HSE06+D3(BJ) run on ZrSn2S6 (space group P-31m), As substituting for S, 1 in 18 (remark: doubtful: it includes the strain energy of another functional's geometry) finished: energy of substitution = 2.38 eV
optB88-vdW run on thallium manganese tin telluride Tl2MnSnTe4 (space group I-42m), (100)-oriented surface, film 12.6 angstroms in thickness (remark: not the ground state) finished: E_vac − E_CBM = 4.70 eV
PET-OMAD-S (machine-learned potential) run on Ag2GeS3 (space group Cc) finished: formation energy from the elements = -0.23 eV per atom [lab value: Ag2GeS3 (Cmc21): formation enthalpy -198 kJ/mol (298 K, EMF)]
HSE06 run on ordered Ta0.75Nb0.25B (space group Pm-3m) finished: vL (polycrystal) = 6.432 km/s, vt (polycrystal) = 3.753 km/s, θD^el = 541.2 K
HISS run on RhMnAsO (space group P4/nmm), neutral Mn monovacancy, 32-atom simulation cell finished: total magnetic moment per cell = 5.866 μ_B, maximum local spin moment = 4.306 μ_B
HSE06 run on Al6P5Sb (space group C2), (100) surface, 17.7 Å film finished: calculated min. direct gap = 1.448 eV
BEEF-vdW run on Ga5BAs6 (space group P1), Sb at the As position (site 5 of 6), 1 in every 24 substituted (remark: doubtful: it includes the strain energy of another functional's geometry) finished: energy of substitution = -0.04 eV
r²SCAN run on hafnium nitride Hf6N5 (space group C2/m), (110)-oriented surface, film 9.1 angstroms in thickness finished: surface energy per unit area = 2.40 J m⁻²